Simulation summary

| Crystal | Case | Functional | Remark | Result |
|---|---|---|---|---|
| third transition state in the aqueous cleavage of the Si-O bond of SiF3-OB(OH)3⁻ (a cluster model of borosilicate glass) by F⁻ | 3 further explicit waters, etchant at 1 mol/L, associative path; at this point: 2 H transfers | ωB97M-V/SMD//B3LYP-D4 | continuum solvation is poor at so high a charge | Wiberg bond order (WBO) of the silicon–oxygen bond to the leaving group 0.55; intrinsic atomic orbital (IAO) charge on the Si center 1.95 e; IAO atomic charge on the departing O atom -0.88 e |
| first saddle point on the reaction path for Si–O bond rupture by NH₃ in water-solvated Si(OSiH₃)(OH)₂-OSiH₃ (cluster model for SiO₂) | 3 further explicit waters, etchant at 1 mol/L, associative path; at this point: Si-N forms | ωB97M-V/SMD//B3LYP-D4 | - | Wiberg bond order (WBO) of the silicon–oxygen bond to the leaving group 0.65; intrinsic atomic orbital (IAO) charge on the Si center 1.89 e; IAO atomic charge on the departing O atom -1.02 e; Si-N Wiberg bond order (forming bond) 0.19 |
| Si(OH)₃-OPO(OH)₂ in an aqueous medium | prior to attack on the bond marked by the dash | ωB97M-V/SMD//B3LYP-D4 | - | Wiberg bond order (WBO) of the silicon–oxygen bond to the leaving group 0.63; intrinsic atomic orbital (IAO) charge on the Si center 1.98 e; IAO atomic charge on the departing O atom -0.98 e; HOMO energy level (E_HOMO) -11.441 eV; lowest unoccupied MO energy (orbital may be spatially diffuse) 0.511 eV |
| intermediate in the aqueous cleavage of the Si-O bond of Si(OSi(OH)3)2(OH)-OSi(OH)3 (a cluster model of SiO2) by F⁻ | 3 further explicit waters, etchant at 1 mol/L, associative path; at this point: adduct | ωB97M-V/SMD//B3LYP-D4 | - | Wiberg bond order (WBO) of the silicon–oxygen bond to the leaving group 0.50; intrinsic atomic orbital (IAO) charge on the Si center 1.92 e; IAO atomic charge on the departing O atom -1.02 e; WBI of the newly formed Si–F bond 0.45 |
| the second transition state in the aqueous cleavage of the Si-O bond of SiF2-O in the ring SiF2O(SiH2O)2 (a cluster model of strained SiO2) by acid hydrolysis with H3O⁺ | 3 further explicit waters, etchant at 1 mol/L, associative path; at this point: 2 H transfers | ωB97M-V/SMD//B3LYP-D4 | - | Wiberg bond order (WBO) of the silicon–oxygen bond to the leaving group 0.42; intrinsic atomic orbital (IAO) charge on the Si center 2.00 e; IAO atomic charge on the departing O atom -0.85 e |
| third intermediate in the aqueous cleavage of the Si-O bond of Si(OSiH3)F2-OSiH3 (a cluster model of SiO2) by H2PO4⁻ | 3 further explicit waters, etchant at 1 mol/L, associative path; at this point: adduct | ωB97M-V/SMD//B3LYP-D4 | - | Wiberg bond order (WBO) of the silicon–oxygen bond to the leaving group 0.40; intrinsic atomic orbital (IAO) charge on the Si center 1.90 e; IAO atomic charge on the departing O atom -0.84 e |
| the second intermediate in the aqueous cleavage of the Si-O bond of Si(OH)3-OTi(OH)3 (a cluster model of a silicate of Ti) by H3PO4 | 3 further explicit waters, etchant at 1 mol/L, associative path; at this point: adduct | ωB97M-V/SMD//B3LYP-D4 | - | Wiberg bond order (WBO) of the silicon–oxygen bond to the leaving group 0.43; intrinsic atomic orbital (IAO) charge on the Si center 1.88 e; IAO atomic charge on the departing O atom -0.79 e |
| second intermediate in the aqueous cleavage of the Si-O bond of Si(OSi(OH)3)(OH)2-OSi(OH)3 (a cluster model of SiO2) by HF2⁻ | 3 further explicit waters, etchant at 1 mol/L, associative path; at this point: adduct | ωB97M-V/SMD//B3LYP-D4 | - | Wiberg bond order (WBO) of the silicon–oxygen bond to the leaving group 0.37; intrinsic atomic orbital (IAO) charge on the Si center 1.94 e; IAO atomic charge on the departing O atom -0.89 e; WBI of the newly formed Si–F bond 0.52 |